Calculated properties

surface step Al(CH3)2(C5H5)* → Al(CH3)(C5H5)* + CH$_3$* on RhAl(110), Al/Rh-terminated by r2SCAN+rVV10//rev-vdW-DF2 (remark: the same calculation in rev-vdW-DF2 missed its lab check; an adsorbate's ring lies on the surface, and has nearly left its metal) → E$_a$ from the adsorbed reactant 0.13 eV
amorphous indium zinc oxide with an atomic In:Zn ratio of 1:1, In atom (bonded to 7 O at 2.21 to 2.36 Å), quenched structure 7, no defects by r2SCAN with semicore states (remark: such values missed their lab check, which had only other elements; a learned potential made the glass) → C_Q(¹¹⁵In) 148 MHz
Ti2CN (I41/amd), Ge on C's site, an ordered alloy by RPBE on r2SCAN geometries (remark: not checked against measurements) → defect formation energy of dissolved Ge, carbon chemical potential from diamond, Ge from its bulk 4.62 eV
thermal ALD of CoSi2 on Co/Si-terminated CoSi2(110) from Co(tmeda)Cl2, then SiH3Cl, doses: 10 Pa for 2 s then 100 Pa for 10 s, with 5 s purges, tmeda: tetramethylethylenediamine by a mean-field microkinetic model on r2SCAN+rVV10//rev-vdW-DF2 (worse than guessing on published processes) (remark: this model missed its lab check; growth from the precursor alone may be false; the model has no sink for the precursor's carbon, so any that stays limits growth; some by-products' volatility is assumed; no growth of CoSi2, with solid SiC favoured; that may be false, as this functional puts deposition too far uphill) → net growth per cycle (GPC) of Co at 200 °C 0.011 atoms/nm², net growth per cycle (GPC) of Si at 200 °C 0.021 atoms/nm²